Simulation summary

TiNiAu$_{2}$ in Pmmn, no. 59 by r²SCAN → electrons per atom (filled shells, Ti 3d) 2.9, band centre from the Fermi level (filled shells, Ti 3d) -2.38 eV, electrons per atom (filled shells, Ni 3d) 8.9, band centre from the Fermi level (filled shells, Ni 3d) -1.62 eV, electrons per atom (filled shells, Au 5d) 9.6, band centre from the Fermi level (filled shells, Au 5d) -5.44 eV
CsAgHgS$_{2}$ in Cmme, no. 67 by r²SCAN+rVV10 → electrons per atom (filled shells, S 3p) 5.0, band centre from the valence band top (filled shells, S 3p) -2.20 eV
MoPt3Zn2 in P4/mmm by r²SCAN → electrons per atom (filled shells, Mo 4d) 5.2, band centre from the Fermi level (filled shells, Mo 4d) -3.03 eV, electrons per atom (filled shells, Pt 5d) 9.1, band centre from the Fermi level (filled shells, Pt 5d) -3.86 eV, electrons per atom (filled shells, Zn 3d) 10, band centre from the Fermi level (filled shells, Zn 3d) -7.53 eV
Ba$_{4}$PdIn in C2/c, no. 15 by r²SCAN → electrons per atom (filled shells, In 5p) 3.5, band centre from the Fermi level (filled shells, In 5p) -0.77 eV
Mn(NH$_{3}$)$_{2}$Cl$_{2}$ in C2/m, no. 12 by r²SCAN+U+rVV10 → electrons per atom (filled shells, Cl 3p) 5.7, band centre from the valence band top (filled shells, Cl 3p) -2.70 eV
La8Zn2Sn in C2/m by r²SCAN → electrons per atom (filled shells, Sn 5s) 1.4, band centre from the Fermi level (filled shells, Sn 5s) -7.14 eV, electrons per atom (filled shells, Sn 5p) 2.8, band centre from the Fermi level (filled shells, Sn 5p) -1.95 eV
Er$_{2}$Fe$_{17}$C$_{3}$ in R-3m, no. 166 by r²SCAN → electrons per atom (filled shells, Er 5d) 2.3, band centre from the Fermi level (filled shells, Er 5d) -2.85 eV, electrons per atom (filled shells, Fe 3d) 6.7, band centre from the Fermi level (filled shells, Fe 3d) -2.64 eV, electrons per atom (filled shells, C 2p) 3.5, band centre from the Fermi level (filled shells, C 2p) -4.58 eV
Ce$_{6}$Pa$_{4}$O$_{19}$ in Cm, no. 8 by r²SCAN → electrons per atom (filled shells, Pa 5f) 1.5, band centre from the Fermi level (filled shells, Pa 5f) -4.80 eV, electrons per atom (filled shells, O 2p) 4.7, band centre from the Fermi level (filled shells, O 2p) -5.08 eV
BaAu3Zn2 in Cmcm by r²SCAN → electrons per atom (filled shells, Ba 5p) 6.0, band centre from the Fermi level (filled shells, Ba 5p) -14.14 eV, electrons per atom (filled shells, Au 5d) 9.8, band centre from the Fermi level (filled shells, Au 5d) -4.76 eV, electrons per atom (filled shells, Zn 3d) 10, band centre from the Fermi level (filled shells, Zn 3d) -7.60 eV
KMgCoH$_{6}$ in P312, no. 149 by r²SCAN → electrons per atom (filled shells, K 3p) 6.0, band centre from the valence band top (filled shells, K 3p) -13.24 eV, electrons per atom (filled shells, Co 3d) 8.0, band centre from the valence band top (filled shells, Co 3d) -0.72 eV, electrons per atom (filled shells, H 1s) 1.4, band centre from the valence band top (filled shells, H 1s) -2.78 eV
CsRb$_{3}$Cu$_{2}$As$_{2}$ in Pm, no. 6 by r²SCAN+rVV10 → electrons per atom (filled shells, Cs 5p) 5.9, band centre from the valence band top (filled shells, Cs 5p) -9.83 eV, electrons per atom (filled shells, Rb 4p) 6.0, band centre from the valence band top (filled shells, Rb 4p) -12.47 eV, electrons per atom (filled shells, Cu 3d) 9.8, band centre from the valence band top (filled shells, Cu 3d) -2.05 eV
C$_{6}$H$_{8}$N$_{2}$NiO$_{4}$S in Cmcm, no. 63 by r²SCAN+rVV10 → electrons per atom (filled shells, N 2p) 4.0, band centre from the valence band top (filled shells, N 2p) -6.51 eV, electrons per atom (filled shells, H 1s) 0.6, band centre from the valence band top (filled shells, H 1s) -6.90 eV, electrons per atom (filled shells, Ni 3d) 8.3, band centre from the valence band top (filled shells, Ni 3d) -1.89 eV
RbKHF in R3m by r²SCAN → electrons per atom (filled shells, Rb 4p) 6.0, band centre from the valence band top (filled shells, Rb 4p) -10.26 eV, electrons per atom (filled shells, K 3p) 6.0, band centre from the valence band top (filled shells, K 3p) -12.76 eV, electrons per atom (filled shells, H 1s) 1.6, band centre from the valence band top (filled shells, H 1s) -0.23 eV
NiBr$_{2}$ in R-3m, no. 166 by r²SCAN+U+rVV10 → electrons per atom (filled shells, Ni 3d) 8.3, band centre from the valence band top (filled shells, Ni 3d) -3.42 eV, electrons per atom (filled shells, Br 4p) 5.5, band centre from the valence band top (filled shells, Br 4p) -2.17 eV
CaAg2Ge in Cmc21 by r²SCAN → electrons per atom (filled shells, Ag 4d) 9.8, band centre from the Fermi level (filled shells, Ag 4d) -5.14 eV, electrons per atom (filled shells, Ge 4s) 1.7, band centre from the Fermi level (filled shells, Ge 4s) -8.48 eV, electrons per atom (filled shells, Ge 4p) 3.8, band centre from the Fermi level (filled shells, Ge 4p) -2.43 eV
AgPbBiSe3 in P21/m by r²SCAN+rVV10 → electrons per atom (filled shells, Ag 4d) 9.8, band centre from the valence band top (filled shells, Ag 4d) -3.79 eV, electrons per atom (filled shells, Pb 6s) 2.0, band centre from the valence band top (filled shells, Pb 6s) -7.52 eV, electrons per atom (filled shells, Pb 6p) 1.6, electrons per atom (filled shells, Bi 6s) 2.0
C6H14Cr3N2O10 in P-1 by r²SCAN+U+rVV10 → electrons per atom (filled shells, C 2p) 2.9, band centre from the valence band top (filled shells, C 2p) -4.55 eV, electrons per atom (filled shells, O 2p) 4.6, band centre from the valence band top (filled shells, O 2p) -2.09 eV
Ra$_{3}$Pb(SO$_{4}$)$_{4}$ in Pm, no. 6 by r²SCAN → electrons per atom (filled shells, O 2p) 5.0, band centre from the valence band top (filled shells, O 2p) -2.50 eV
PtGeSe$_{3}$ in C2/m, no. 12 by r²SCAN+rVV10 → electrons per atom (filled shells, Pt 5d) 8.8, band centre from the valence band top (filled shells, Pt 5d) -2.56 eV, electrons per atom (filled shells, Ge 4s) 1.3, band centre from the valence band top (filled shells, Ge 4s) -9.79 eV, electrons per atom (filled shells, Ge 4p) 2.3, electrons per atom (filled shells, Se 4p) 4.3
Pd$_{14}$AgBi in P4/mmm, no. 123 by r²SCAN → electrons per atom (filled shells, Pd 4d) 9.3, band centre from the Fermi level (filled shells, Pd 4d) -2.40 eV, electrons per atom (filled shells, Ag 4d) 9.8, band centre from the Fermi level (filled shells, Ag 4d) -4.18 eV, electrons per atom (filled shells, Bi 6s) 1.6, band centre from the Fermi level (filled shells, Bi 6s) -11.63 eV
MgHfZn$_{6}$ in Amm2, no. 38 by r²SCAN → electrons per atom (filled shells, Hf 5d) 4.2, band centre from the Fermi level (filled shells, Hf 5d) -2.08 eV, electrons per atom (filled shells, Zn 3d) 10, band centre from the Fermi level (filled shells, Zn 3d) -7.66 eV
Ba$_{2}$Au$_{6}$GaBi in C2/m, no. 12 by r²SCAN → electrons per atom (filled shells, Ba 5p) 6.0, band centre from the Fermi level (filled shells, Ba 5p) -14.03 eV, electrons per atom (filled shells, Au 5d) 9.7, band centre from the Fermi level (filled shells, Au 5d) -4.51 eV, electrons per atom (filled shells, Ga 4s) 1.4, band centre from the Fermi level (filled shells, Ga 4s) -6.91 eV
La3Pt2Cu2Ge4 in Immm by r²SCAN → electrons per atom (filled shells, La 5d) 2.2, band centre from the Fermi level (filled shells, La 5d) -2.35 eV, electrons per atom (filled shells, La 4f) 0.2, band centre from the Fermi level (filled shells, La 4f) -1.96 eV, electrons per atom (filled shells, Pt 5d) 8.9, band centre from the Fermi level (filled shells, Pt 5d) -3.74 eV
NaAc2OsO6 in P21/c by r²SCAN → electrons per atom (filled shells, O 2p) 4.8, band centre from the valence band top (filled shells, O 2p) -3.33 eV
CaLaMgTaO$_{6}$ in Pc, no. 7 by r²SCAN → electrons per atom (filled shells, O 2p) 5.0, band centre from the valence band top (filled shells, O 2p) -1.66 eV
GdRu$_{2}$Al$_{10}$ in Cmcm, no. 63 by r²SCAN → electrons per atom (filled shells, Gd 5d) 2.4, band centre from the Fermi level (filled shells, Gd 5d) -2.59 eV, electrons per atom (filled shells, Gd 4f) 7.0, band centre from the Fermi level (filled shells, Gd 4f) -5.25 eV, electrons per atom (filled shells, Ru 4d) 7.7, band centre from the Fermi level (filled shells, Ru 4d) -2.71 eV
Sc$_{4}$CoRu$_{2}$Sn in R-3m, no. 166 by r²SCAN → electrons per atom (filled shells, Sn 5s) 1.4, band centre from the Fermi level (filled shells, Sn 5s) -8.16 eV, electrons per atom (filled shells, Sn 5p) 3.2, band centre from the Fermi level (filled shells, Sn 5p) -2.90 eV
YHfNi$_{2}$P$_{2}$ in P6$_{3}$/mmc, no. 194 by r²SCAN → electrons per atom (filled shells, P 3p) 3.9, band centre from the Fermi level (filled shells, P 3p) -4.48 eV
NiAlTe in R3m, no. 160 by r²SCAN+rVV10 → electrons per atom (filled shells, Ni 3d) 9.0, band centre from the Fermi level (filled shells, Ni 3d) -2.59 eV, electrons per atom (filled shells, Al 3p) 2.2, electrons per atom (filled shells, Te 5s) 1.8, band centre from the Fermi level (filled shells, Te 5s) -11.88 eV, electrons per atom (filled shells, Te 5p) 4.2
Sr2Au4InAl3 in P-4m2 by r²SCAN → electrons per atom (filled shells, Al 3p) 2.5, band centre from the Fermi level (filled shells, Al 3p) -2.96 eV
Pd$_{8}$SnSb$_{2}$ in C2/m, no. 12 by r²SCAN → electrons per atom (filled shells, Pd 4d) 9.4, band centre from the Fermi level (filled shells, Pd 4d) -2.94 eV, electrons per atom (filled shells, Sn 5s) 1.3, band centre from the Fermi level (filled shells, Sn 5s) -8.21 eV, electrons per atom (filled shells, Sn 5p) 2.6, band centre from the Fermi level (filled shells, Sn 5p) -3.89 eV
Zr$_{2}$BiSb$_{2}$ in P4/mbm, no. 127 by r²SCAN → electrons per atom (filled shells, Sb 5s) 1.6, band centre from the Fermi level (filled shells, Sb 5s) -9.60 eV, electrons per atom (filled shells, Sb 5p) 3.5, band centre from the Fermi level (filled shells, Sb 5p) -3.04 eV